Simulation summary

amorphous SiO$_{2}$ surface with OH at an areal density of 4.1 nm⁻², O atom (in a molecule with no bond to the surface; bonded to C; accepting 2 H bonds from O) of intact adsorbed benzaldehyde, at a coverage of 0.69/nm² by PBEsol ΔSCF on r2SCAN+rVV10 geometries (remark: its lab check passed, but had no case like this; one small patch, and a learned potential made the glass; the surface is metastable, as it has a lower form; at best metastable, as a reacted form is lower) -> O 1s core-electron binding energy (CEBE) from the adsorbate-free substrate's vacuum level on a scale anchored to one measured line 538.09 eV, E$_{B}$(O 1s) − E$_{B}$(substrate O 1s) -0.07 eV